{"compound": "perovskite LaTiO3", "space_group": "No. 62", "system": "Cl_O defect (4-fold site), site fraction 1/24", "method": "DFT (PBEsol)", "substitution energy [eV]": 4.95}
{"compound": "tetragonal Ca1 Cu1 Ge2 Pt1", "space_group": "No. 119", "system": "Hf_Ca defect, site fraction 1/5", "method": "HSE06 hybrid DFT", "remark": "doubtful: it includes the strain energy of another functional's geometry", "substitution energy [eV]": 0.93}
{"compound": "1T-TiTe2", "space_group": "P-3m1", "system": "Sc substituting for Ti, 1 in 9", "method": "rVV10", "substitution energy [eV]": -0.91}
{"compound": "rhombohedral Co4 Mg1 Ti3", "space_group": "No. 166", "system": "Pd_Co defect (next to 6 Co, 1 Mg and 7 Ti), site fraction 1/16", "method": "DFT (PBEsol)", "substitution energy [eV]": 0.00}
{"compound": "tetragonal Nb4N3", "system": "F_N defect (site 1 of 2), site fraction 1/15", "method": "DFT (PBEsol)", "substitution energy [eV]": 1.30}
{"compound": "tetragonal Ag1 Al2 Cu1 Te4", "space_group": "No. 82", "system": "Bi_Te defect, site fraction 1/16", "method": "DFT-LDA", "remark": "doubtful: it includes the strain energy of another functional's geometry", "substitution energy [eV]": 1.55}
{"compound": "Ca3Ta3WN8", "space_group": "R-3m", "system": "Cl substituting for N (6-fold site), 1 in 16", "method": "HSE06 hybrid DFT", "substitution energy [eV]": 3.46}
{"compound": "rhombohedral Al4 Pt1 Ru1", "space_group": "No. 166", "system": "Si_Al defect (4-fold site), site fraction 1/16", "method": "PET-OMat-S (machine-learned potential)", "substitution energy [eV]": 0.27}